Simulation summary

## a-InGaO (In:Ga = 1:1), O atom (bonded to 2 In and 1 Ga; 3.04 Å from the defect) at an O vacancy (charge 0; the missing O was bonded to 3 In and 1 Ga; nearest metals Ga at 1.5 Å, In at 2.0 Å, In at 2.4 Å, In at 2.5 Å and Ga at 3.5 Å)
HSE06 on r²SCAN geometries results
remark: such values missed their lab check; a learned potential made the glass
quadrupole coupling C_Q of ¹⁷O: 4.98 MHz

## amorphous In-Zn oxide (In:Zn = 1:3), O atom (bonded to 2 In and 2 Zn; to 1 In and 2 Zn without the defect; 3.90 Å from the defect) at an O vacancy holding two H (charge +2; as one H on metal and a hydroxyl; the missing O was bonded to 1 In and 3 Zn; nearest metals In at 1.9 Å, Zn at 2.2 Å, Zn at 2.2 Å, Zn at 2.3 Å and In at 3.3 Å)
LAK on r²SCAN geometries results
remark: such values missed their lab check; a learned potential made the glass
quadrupole coupling C_Q of ¹⁷O: -1.81 MHz